Computed values

According to r2SCAN+rVV10, a shorted capacitor of monoclinic (P21/c) ZrO2 (001) between RuAl(110) electrodes (8 cation planes thick, clamped to the polar phase's lattice, twofold axis a along the polar phase's long axis, CsCl-type RuAl strained to fit the film, abrupt single-domain model, at the wider of its two interfaces) (remark: not checked against measurements) has an O(film)–Al(electrode) contacts per unit interface area of 5.0 per nm², a length of the shortest contact between oxygen in the film and aluminum in the electrode of 1.81 Å, an interatomic distance averaged over O(film)···Al(electrode) contacts of 1.86 Å, an O(film)–Ru(electrode) contacts per unit interface area of 7.5 per nm², a length of the shortest contact between oxygen in the film and ruthenium in the electrode of 2.17 Å and an interatomic distance averaged over O(film)···Ru(electrode) contacts of 2.24 Å.